Computed values

PET-MAD (a learned potential) run on antimony diffusion via the Si³⁺-O-Si⁴⁺ path at a thick, rough Si(001)/SiO2 interface strained by +4.0% (model E, across site 7, Si-O-Si bond angle of 129°) finished: defect formation energy E_form, taking the atom in crystalline silicon as the reference = 2.40 eV, activation energy for migration = 0.928 eV
PET-MAD (a learned potential) run on Si migration along the Si⁰–Si¹⁺–O pathway at the Si(110)/SiO2 interface under -0.1% strain (model A, entry 60, Si–Si distance 2.45 Å, Si–O–Si angle 150°) finished: defect formation energy E_form, taking the atom in crystalline silicon as the reference = 3.00 eV, hop reaction energy (EFS − EIS) = -0.811 eV
PET-MAD (a learned potential) run on Si hopping along Si⁰-C(for Si³⁺)-O at a Si(110)/SiO2 interface, model G (entry 7: Si-Si 2.42 Å, Si-O-Si 128°) at -9.0% strain finished: defect formation energy E_form, taking the atom in crystalline silicon as the reference = 2.84 eV, hop reaction energy (EFS − EIS) = -1.56 eV
PET-MAD (a learned potential) run on Na hop along Si2+–O–Si4+ (Si(001)/SiO2 interface, model A, crossing 3, θ(Si–O–Si) = 126°) finished: defect formation energy E_form, taking the atom in crystalline silicon as the reference = -3.59 eV, activation energy for migration = 2.10 eV
PET-MAD (a learned potential) run on As hopping along Si⁰-Si¹⁺-O at a Si(111)/SiO2 interface, model A (entry 34: Si-Si 2.35 Å, Si-O-Si 139°) at +0.4% strain finished: defect formation energy E_form, taking the atom in crystalline silicon as the reference = 4.40 eV, hop reaction energy (EFS − EIS) = 0.104 eV
PET-MAD (a learned potential) run on Si hopping along Si⁰-Ge(for Si²⁺)-O at a Si(001)/SiO2 interface, model A (entry 38: Si-Si 2.34 Å, Si-O-Si 143°) finished: defect formation energy E_form, taking the atom in crystalline silicon as the reference = 4.08 eV, hop reaction energy (EFS − EIS) = 0.280 eV
PET-MAD (a learned potential) run on F diffusion jump along Si³⁺-O-Si³⁺ bridge 13 in SiO2/Si(110) interface model D (∠Si-O-Si = 137°) finished: defect formation energy E_form, taking the atom in crystalline silicon as the reference = -1.41 eV, hop reaction energy (EFS − EIS) = 0.116 eV
HSE06 (CP2K, on relaxed structures, arrangements: 2) run on Te migration along the O–Si⁴⁺–O path in a-SiO2 containing an oxygen vacancy under +0.5% strain (around site 105, Si–O–Si angles 144° and 167°) finished: defect formation energy E_form, taking the atom in crystalline silicon as the reference = 1.47 eV, hop reaction energy (EFS − EIS) = -0.639 eV
PET-MAD (a learned potential) run on P hop at Si(110)/SiO2 (interface model A, path Si¹⁺-O-Si⁴⁺, across #34, Si-O-Si = 164°, strain ε = +0.7%) finished: defect formation energy E_form, taking the atom in crystalline silicon as the reference = 2.74 eV, hop reaction energy (EFS − EIS) = 0.867 eV
HSE06 (CP2K, on relaxed structures, arrangements: 3) run on Ge hopping along O-Ge(for Si⁴⁺)-O at a Si(001)/SiO2 interface, model A (around 1: Si-O-Si 118° and 132°) at +1.0% strain finished: defect formation energy E_form, taking the atom in crystalline silicon as the reference = 2.82 eV, hop reaction energy (EFS − EIS) = -0.572 eV
r2SCAN (VASP, on a learned potential's structure, mesh: 2, spin orbit: False) run on Pb jump along the O-Si⁴⁺-O unit at site 8, with Si-O-Si angles of 134° and 125°, in model A of the Si(001)/SiO2 interface strained by +4.0% finished: defect formation energy E_form, taking the atom in crystalline silicon as the reference = 2.55 eV, hop reaction energy (EFS − EIS) = -0.680 eV
r2SCAN (CP2K, relaxed) run on Si⁰ → Si³⁺ → O diffusion pathway of B at the rough Si(001)–SiO2 boundary (entry 19, Si–Si = 2.35 Å, Si–O–Si = 140°) finished: defect formation energy E_form, taking the atom in crystalline silicon as the reference = 2.06 eV, activation energy for migration = 2.25 eV
PET-MAD (a learned potential) run on Ge migration along the NH–Si⁴⁺–O path (NH replacing O) at the Si(001)/SiO2 interface under -5.0% strain (model A, around site 3, Si–O–Si angles of 124° and 162°) finished: defect formation energy E_form, taking the atom in crystalline silicon as the reference = 4.59 eV, hop reaction energy (EFS − EIS) = 0.345 eV
r2SCAN (CP2K, relaxed, mesh: 3) run on O hopping along Si⁰-Si²⁺-O at a thick Si(001)/SiO2 interface, model D (entry 16: Si-Si 2.31 Å, Si-O-Si 132°) finished: defect formation energy E_form, taking the atom in crystalline silicon as the reference = -0.592 eV, hop reaction energy (EFS − EIS) = 5.18 eV
HSE06 (VASP, on relaxed structures, arrangements: 3) run on atom of barium moving along the Si(III)-O-Si(IV) bridge (no. 22, bridging angle 141°) at the model A interface of silicon (111) and SiO2 under an applied strain of -2.4% finished: defect formation energy E_form, taking the atom in crystalline silicon as the reference = -4.47 eV, hop reaction energy (EFS − EIS) = 0.895 eV
r2SCAN (VASP, on a learned potential's structure, spin orbit: False) run on As hopping along Si¹⁺-O-Sn(for Si⁴⁺) at a Si(110)/SiO2 interface, model A (across 33: Si-O-Si 160°) at +0.7% strain finished: defect formation energy E_form, taking the atom in crystalline silicon as the reference = 2.52 eV, hop reaction energy (EFS − EIS) = -0.811 eV